Calculated properties

RPBE//rev-vdW-DF2 gives SiClN(CH3)2 adsorbed on Ni/Si-terminated NiSi(010) (axes b < a < c) (remark: the same calculation in rev-vdW-DF2 missed its lab check) a formation energy referenced to gas-phase CH4, NH3, SiH4, HCl and H2 of 0.44 eV.

optB88-vdW//rev-vdW-DF2 predicts that CH3CO on the (111) surface of molybdenum (remark: the same calculation in rev-vdW-DF2 missed its lab check) has a ΔEf (vs. CH4(g), H2O(g), H2(g)) of 1.04 eV.

HISS predicts that N_O in amorphous In-Ga-Zn-O (In:Ga:Zn = 1:3:2) (O position, pre-defect bond distances (Å): 1.84 (Ga), 1.98 (Zn), 2.01 (Ga), 2.16 (Zn), EC − EF = 0, ref. ½N2 and ½O2) (remark: a learned potential made the glass; not checked against measurements, and a related check on crystals missed; one site in one model) has a formation energy in charge state +1 of 5.75 eV and a formation energy in charge state -1 of 2.97 eV.

rev-vdW-DF2 gives SiH3SiHSiH3 adsorbed on the Si-terminated C54 TiSi2(111) surface (remark: this method missed its lab check) a formation energy referenced to gas-phase SiH4 and H2 of -0.74 eV.

r2SCAN+rVV10//rev-vdW-DF2 predicts that BN adsorbed on Al-terminated Al3Ta(110) (remark: the same calculation in rev-vdW-DF2 missed its lab check) has a ΔEf (vs. BH3(g), NH3(g), H2(g)) of -0.82 eV.

HSE06 hybrid DFT predicts that a-Al2O3/a-InGaZn4O7 interface with a nearby oxygen vacancy (layer: amorphous Al2O3, distance from interface 1: 3.0 Å, bonded atoms: 3 Al, Fermi level: VBM of a-InGaZn4O7, reference: O2 molecules) (remark: one site in one model; includes a wider rearrangement of the stack; not converged with the cell's size; not checked against measurements) has a defect formation energy in charge state +1 of 4.13 eV.

rev-vdW-DF2 predicts that CH2CC on the (111) surface of nickel (remark: this method missed its lab check) has a formation energy referenced to gas-phase CH4 and H2 of 3.65 eV.

RPBE//rev-vdW-DF2 predicts that CNCO on the (10-15) surface of ruthenium (remark: the same calculation in rev-vdW-DF2 missed its lab check) has a formation energy ΔEf with respect to gaseous CH4, NH3, H2O and H2 of 4.07 eV.

HSE06 (relaxed in HSE06) gives interstitial H2 in low-density a-InGaZnO4 (4.75 g/cm³) (average over void-adjacent sites, EF = EC, referenced to gas-phase H2) (remark: a learned potential made the glass; not checked against measurements) an E_f(intact H2, q = 0) of -0.09 eV.

HISS predicts that O at an interstitial site in amorphous In-Ga-Zn oxide (In:Ga:Zn = 1:2:1 at. ratio) (at a site where it rests at charge 0 as a peroxide ion, with O bonded to Ga at 1.93 Å, Zn at 2.11 Å, and O bonded to Ga at 1.93 Å, In at 2.23 Å, Fermi level at the conduction band minimum, against ½O2) (remark: a learned potential made the glass; not checked against measurements, and a related check on crystals missed; a single hole may be bound too weakly; one site in one model) has a formation energy in charge state -1 of -0.19 eV.

r2SCAN meta-GGA predicts that H_i near the a-Al2O3/a-InGaZnO4 interface (depth of 0.1 Å in amorphous Al2O3 from interface 2, 1 O neighbor(s) in charge state +1, 1 Ga neighbor(s) in charge state -1, EF = E_VBM of a-InGaZnO4, referenced to molecular H2) (remark: one site in one model; its depth differs with its charge; not checked against measurements) has a defect formation energy in charge state +1 of -2.52 eV.

optB88-vdW//rev-vdW-DF2 gives CH2(ads) on RhAl(110) with Al/Rh termination (remark: the same calculation in rev-vdW-DF2 missed its lab check) a formation energy referenced to gas-phase CH4 and H2 of 1.34 eV.